CaSn2S3 in P-3m1
functional: WC
m<sub>e</sub>*: 0.20 m_0

rock-salt SrO in Fm-3m
functional: B3PW91
computed band gap: 5.08 eV
lab value: band gap = 5.8 eV